DFT results

With LAK, we obtain for MnNi2Al3 (P4/mmm, tetragonal) a magnetization M of 0.00 Bohr magnetons per atom.
With mBEEF, we obtain for ScMnNS (P4/mmm, tetragonal) a magnetization M of 1.14 Bohr magnetons per atom.
Calculations on CrCu4 (P-1, triclinic) with PBEsol (remark: not the ground state) yield a magnetization M of 0.00 Bohr magnetons per atom.
With rev-vdW-DF2, we obtain for RbCuAlF6 (P312) a magnetization M of 0.11 Bohr magnetons per atom.
Calculations on Fe5GaSi2 (I4/mmm) with LDA yield a magnetization M of 0.35 Bohr magnetons per atom.
Calculations on V2AlO6 (C2/m, monoclinic) with optB88-vdW yield a magnetization M of 0.11 Bohr magnetons per atom.
With r2SCAN, we obtain for Ca2FeO3Cl (P4/nmm) a magnetization M of 0.68 Bohr magnetons per atom.
Calculations on BaMn2Sn2 (I4/mmm) with r2SCAN yield a magnetization M of 0.00 Bohr magnetons per atom.
With r2SCAN, we obtain for Fe2NiRhGe8 (Immm, orthorhombic) a magnetization M of 0.14 Bohr magnetons per atom.
With SCAN+rVV10, we obtain for TiPd2Co (P4/mmm, tetragonal) (constrained to the HfPd2Co lattice) (remark: doubtful) a magnetization M of 0.21 Bohr magnetons per atom.
With HSE12, we obtain for Li2NiBr5 (Cm, monoclinic) ((010) plane strained biaxially by -0.8%) a magnetization M of 0.00 Bohr magnetons per atom.
Calculations on VFeAs2 (Pmc21) (spins up-down-up-down) with r2SCAN yield a magnetization M of 0.00 Bohr magnetons per atom.
Calculations on B20 chromium monogermanide (P213, cubic) (noncoplanar tetrahedral spin state) with optB86b-vdW yield a magnetization M of 0.00 Bohr magnetons per atom.
With rVV10, we obtain for Mn3Sn (P63/mmc, hexagonal) (under an applied pressure of 2 GPa) a magnetization M of 1.25 Bohr magnetons per atom.
With mBEEF, we obtain for Sr2FeTaO6 (P4/mmm, tetragonal) (remark: doubtful: the k-mesh, or the interpolation on it, may be too coarse) a magnetization M of 0.47 Bohr magnetons per atom.
Calculations on CrMnPt6 (P4/mmm, tetragonal) ((110) plane strained biaxially by +2%) with LDA yield a magnetization M of 0.83 Bohr magnetons per atom.